Calculated properties

HgV (space group P21/m); DFT-LDA; mean Fermi velocity: 2.710 10⁵ m/s
AuBa2Ru (space group R3m); r2SCAN meta-GGA (remark: doubtful); mean Fermi velocity: 2.660 10⁵ m/s
InP (indium(III) phosphide) (space group Pm-3m); HSE12s; mean Fermi velocity: 9.982 10⁵ m/s
InNb3 (space group P4/mmm); r2SCAN meta-GGA (remark: doubtful); mean Fermi velocity: 3.260 10⁵ m/s